{"compound": "HfO2", "space_group": "Pca21", "system": "F on O's site next to La on Hf's site, in its lowest form at each charge", "method": "DD-r2SCAN", "remark": "not checked against measurements", "lowest eigenvalue of the elastic dipole tensor in charge state 0 (positive for lattice expansion) [eV]": 16.5, "intermediate principal elastic dipole component, charge 0 (sign convention: positive = expansive) [eV]": 17.9, "largest principal value of the elastic dipole tensor in charge state 0 (positive for lattice expansion) [eV]": 25.6}
{"compound": "2H-AlN", "system": "Ge–Ti defect pair (Ge_Al–Ti_Al), in its lowest form at each charge", "method": "DD-r2SCAN", "remark": "not checked against measurements", "min eig(Pij), elastic dipole tensor, q = +1, EF − E_VBM = 0 (positive for expansion) [eV]": 4.2, "middle eigenvalue of the elastic dipole tensor, charge state +1, EF at the valence band maximum (positive for lattice expansion) [eV]": 6.2, "P1 in the +1 charge state for EF = Ev (elastic dipole principal values ordered P1 ≥ P2 ≥ P3, positive for dilatation of the crystal) [eV]": 10.5}